Calculated properties

At the PBE level, Hf<sub>2</sub>NbTaTiC<sub>5</sub> (Imm2, orthorhombic) (remark: doubtful: it includes the strain energy of another functional's geometry) shows a formation energy per atom of -0.86 eV per atom.